r2SCAN+rVV10 run on α-cristobalite SiO2(101) with 4.9 single silanols per nm², etch step (*O)3SiCl + HF(g) → (*O)2SiClF + *OH (HF breaking the Si-O back bond), 1.63 nm² cell finished: Si-F distance at the transition state (a bond that the reaction forms) = 1.91 Å, O-H distance at the transition state (a bond that the reaction forms) = 1.12 Å, scissile F–H bond length in the transition structure = 1.25 Å, scissile Si–O bond length in the transition structure = 1.76 Å, lower-bound value of the transition structure's imaginary frequency = 568 cm^-1
r2SCAN+rVV10 run on F-Si(100) surface (2×1, 1 F on each dimer atom), etch step (*Ge)2(*GeF)SiF + HF(g) → (*Ge)(*GeF)SiF2 + *GeH (HF breaking the Si-Ge back bond; Ge in place of three of the site's Si neighbours), 1.18 nm² surface cell finished: Si-F distance at the transition state (a bond that the reaction forms) = 1.87 Å, Ge-H distance at the transition state (a bond that the reaction forms) = 1.98 Å, scissile F–H bond length in the transition structure = 1.05 Å, scissile Si–Ge bond length in the transition structure = 2.82 Å, lower-bound value of the transition structure's imaginary frequency = 392 cm^-1